We ran DFT (r2SCAN) on a neutral Sb vacancy (next to 4 Al) in GaAl4As2Sb3 [P1] (40-atom cell, from the pure elements) and found that its defect formation energy is 3.7 eV.
We ran MACE-MPA-0 (machine-learned potential) on a neutral vacancy on the O sublattice (VO) in trigonal HfZrO [P3m1, No. 156] (27 atoms per supercell, pure elements as reference) and found that its defect formation energy is 4.8 eV.
We ran hybrid DFT (HSE06) on neutral O in an interstitial position (O$_{\mathrm{i}}$) in tetragonal Ca$_{2}$Ag [I4/mcm, No. 140] (in the silver-rich limit, using a cell of 24 atoms) (remark: doubtful: it includes the strain energy of another functional's geometry) and found that its defect formation energy is -5.1 eV.
When a neutral Sb vacancy (5-fold site) in HfSb2 [P4/nmm] (24-atom cell, Sb-rich) is calculated with DFT (r2SCAN), the defect formation energy is 2.4 eV.
When a neutral Si-on-Li antisite in Li4Ca3Si2N6 [C2/m] (30-atom cell, from the pure elements) is calculated with DFT (PBEsol), the defect formation energy is 3.4 eV.
We ran DFT (PBEsol) on a neutral vacancy on the S sublattice (VS) (site 7 of 7) in monoclinic Hf$_{2}$Sn$_{2}$S$_{7}$Se [Pm, No. 6] (24 atoms per supercell, pure elements as reference) (remark: doubtful: it includes the strain energy of another functional's geometry) and found that its defect formation energy is 1.7 eV.
When a neutral Al vacancy (site 2 of 2) in Al4TiGeO10 [Amm2] (48-atom cell, from the pure elements) is calculated with r²SCAN+D3(BJ), the defect formation energy is 13.3 eV.
When a neutral vacancy on the Ge sublattice (VGe) (next to 2 Ge and 2 Pb) in tetragonal PbGe$_{3}$ [P-4m2, No. 115] (in the germanium-rich limit, using a cell of 32 atoms) is calculated with SevenNet-l3i5 (machine-learned potential), the defect formation energy is 0.5 eV.
When a neutral F interstitial in Bi2MnNiO6 [P21/c] (40-atom cell, from the pure elements) is calculated with DFT (PBEsol), the defect formation energy is 0.5 eV.
We ran MACE-MPA-0 (machine-learned potential) on a neutral vacancy on the O sublattice (VO) (site 2 of 2) in monoclinic LiRuO$_{3}$ [C2/m, No. 12] (30 atoms per supercell, pure elements as reference) and found that its defect formation energy is 1.7 eV.
We ran MS-B86bl on a neutral vacancy on the Au sublattice (VAu) in cubic AgAuSn [F-43m, No. 216] (24 atoms per supercell, pure elements as reference) and found that its defect formation energy is 0.9 eV.
When a neutral vacancy on the Al sublattice (VAl) in trigonal W$_{5}$AlN$_{6}$ [P3m1, No. 156] (48 atoms per supercell, pure elements as reference) is calculated with DFT (PBEsol), the defect formation energy is 4.6 eV.